Simulation summary

(100)-oriented Si slab with a 2×1 reconstruction and every dimer atom singly terminated by Cl, one impact of a neutral 25 eV Xe atom, incident along the normal, aimed at a point 0.1 Å from the highest Si atom, on a line that passes 0.75 Å from Cl 1.9 Å above the top and 0.10 Å from Si at the top, slab at 0 K, depths below the host's highest atom, negative above it by r2SCAN molecular dynamics (remark: one trajectory, not a mean) → projectile depth at 1.3 fs -5.91 angstrom, projectile depth at 11.6 fs -5.29 angstrom, projectile depth at 22.3 fs -4.64 angstrom, projectile depth at 33.4 fs -3.99 angstrom, projectile depth at 43.4 fs -3.49 angstrom, projectile depth at 46.2 fs -3.36 angstrom
chlorinated monoclinic HfO$_{2}$(-111) with 2.3 terminal Cl per nm² and 6.9 bridging Cl per nm², one impact of a neutral 50 eV Ar atom, incident along the normal, aimed at a point 0.1 Å from the highest Hf atom, on a line that passes 0.10 Å from Hf at the top and 1.27 Å from O 1.5 Å below the top, slab at 0 K, depths below the host's highest atom, negative above it by r2SCAN molecular dynamics (remark: one trajectory, not a mean) → projectile depth at 0.8 fs -4.77 angstrom, projectile depth at 5 fs -4.12 angstrom, projectile depth at 9.2 fs -3.47 angstrom, projectile depth at 13.4 fs -2.82 angstrom, projectile depth at 17.8 fs -2.17 angstrom, projectile depth at 22.7 fs -1.54 angstrom